DFT results

ZnRhIrGe (No. 216) by PBE → near-Fermi-level density of states (DOS, window half-width ≈ 0.2 eV) 0.454 states/eV per atom, mean Fermi velocity ⟨v_F⟩ 3.717 10⁵ m/s, Hill shear modulus 44.08 GPa, Hill-averaged Young's modulus 123.2 GPa, second-order elastic constant C11 237.4 GPa, second-order elastic constant C12 180.8 GPa
rhombohedral AlBiO₃, (112̄0) face, 10.8 Å film by PBE → surface formation energy 1.1 J/m2
Sb8Te3Se3 (C2/m) by LDA → E_f -0.1 eV per atom
hexagonal WSi2 (P6422) by r2SCAN (remark: doubtful: it includes the strain energy of another functional's geometry) → E_f -0.2 eV per atom [experiment: WSi2 (tetragonal, I4/mmm): formation enthalpy -91.5 kJ/mol]
GaZr₂ (No. 140), (101) face, 10.5 Å film by PBE → calculated band gap E_g 0.0 eV [experiment: bulk GaZr2 (C16, I4/mcm): band gap 0 eV (a metal, no gap)]
PdSe (No. 194), (112̄0) face, 5.7 Å film by r2SCAN → mean NN distance 2.530 Å, film thickness t from the outermost nuclear positions 3.734 Å, minimum interatomic distance 2.527 Å
ordered Mg₀.₂Zn₀.₈S₀.₂Se₀.₈ (No. 160) by HSE06@PBE → calculated largest spacing between adjacent energy levels near the Fermi level 2.449 eV, calculated highest occupied to lowest unoccupied eigenvalue gap 2.449 eV
wurtzite CdSe, (101̄0) face, 3.7 Å film by PBEsol → surface formation energy 0.3 J/m2
Ag₂S (No. 63), (100) face, 7.0 Å film by PBEsol → E_vac − E_CBM 4.3 eV [experiment: Ag2S (P21/c): electron affinity 3.66 eV]
AlGa₂Sb₃ (No. 20), (110) face, 11.6 Å film by HSE06@PBE → E_vac − E_CBM 3.9 eV
PdMnTe₂ (No. 164), (112̄0) face, 8.3 Å film by PW91 → near-Fermi-level density of states (DOS, window half-width ≈ 0.2 eV) 0.469 states/eV per atom, DOS spin polarization near E_F 13.15 %, highest spin moment of any atom 3.842 μB
MnCaSi (No. 129), (100) face, 3.9 Å film by MACE-MPA-0 (machine-learned potential) → surface formation energy 1.1 J/m2